Simulation summary

tetragonal Cs2ScI5 [I4mm, no. 107] by r2SCAN+rVV10 → energy separation ΔE to the next valence band 0.01 eV
C16H13BF2O3 [P-1] by r2SCAN+rVV10 → energy separation ΔE to the next valence band 0.20 eV